First-principles data

1. C2/CoSi2(111) (Si-terminated, Si precoverage 16.1 nm⁻²), supercell area of 1.12 nm²: r2SCAN+rVV10//rev-vdW-DF2 (remark: the same calculation in rev-vdW-DF2 missed its lab check on clean surfaces) reaction energy of formation from gaseous CH4 and gaseous H2 5.50 eV, change in adsorbate binding energy from the clean surface (positive = weakened, negative = strengthened) 1.10 eV